{"compound": "AuCo2NaO4", "space_group": "P-6m2, hexagonal", "method": "Slack's formula on r2SCAN+U's elastic constants", "lattice thermal conductivity at 300 K from the Slack model [W/m-K]": 10.2}
{"compound": "BeZnB2O5", "space_group": "P21/c, monoclinic", "method": "Slack's formula on r2SCAN's elastic constants", "lattice thermal conductivity at 300 K from the Slack model [W/m-K]": 4.1}
{"compound": "IrPS", "space_group": "Pmn21, orthorhombic", "method": "Slack's formula on r2SCAN's elastic constants", "lattice thermal conductivity at 300 K from the Slack model [W/m-K]": 33.5}
{"compound": "Ag2BaS2", "space_group": "P-3m1, trigonal", "method": "Slack's formula on r2SCAN's elastic constants", "lattice thermal conductivity at 300 K from the Slack model [W/m-K]": 1.8}